- monoclinic ScSbSeTe2 (P2_1/m, #11), ε_biax = -4.5% in the (001) plane, all other strains zero: PBE+D3(BJ) computed band gap 0.3 eV